crystal; space group; system; theory; result
AgSnGaF₆; P3; -0.75% isotropic strain within the (0001) plane; rev-vdW-DF2; "energy relative to the unstrained cell 0.687 meV/atom; mean in-plane stress, positive in tension -0.728 GPa"
Ti4NbN4; I4/m; -; rev-vdW-DF2; formation energy -1.75 eV/atom
Y₂In₄O₉; Cm; +1% isotropic strain within the (001) plane; r²SCAN; "lattice constant a 14.02 Å; lattice constant b 3.400 Å; lattice constant c 8.374 Å; density 6.655 g/cm³; mean distance to the nearest neighbour 2.163 Å; shortest distance from Y to its first shell of neighbours 2.179 Å"
Pt₃Ni₃PdSi₂; I-4m2; P = 6 GPa; MS-PBEl; volume 14.2 Å³/atom
Ti₃In; I4/mmm; -; LAK; "density of states within about 0.2 eV of the Fermi level 0.751 states/eV per atom; mean Fermi velocity 2.816 10⁵ m/s"
PdCrSe₄; P2/m; -; HLE17; magnetic moment 0.42 μB/atom
Nb₃Ru₃Ga₂; R3m; -; GGA-PBEsol; volume 15.0 Å³/atom
rhombohedral S; R-3; -; HSE06+D3; "calculated smallest direct gap 3.511 eV; median energy of the optical transitions 8.602 eV"